According to ωB97M-V with measured sublimation enthalpies, the reaction MoHCp(CO)3(g) + 10 N2O(g) → Mo(s) + 5 CO2(g) + 3 CO(g) + 3 H2(g) + 10 N2(g) (remark: this method missed its lab check) has a reaction enthalpy at 298 K of -29.50 eV. At the ωB97M-V with measured sublimation enthalpies level, the reaction Ru(CH2CHCH2)2(cod)(g) + 3/2 CH3OH(g) → Ru(s) + 14/3 CH3CHCH2(g) + 3/2 CO(g) (cod: 1,5-cyclooctadiene) (remark: this method missed its lab check) shows a reaction enthalpy at 298 K of -0.35 eV.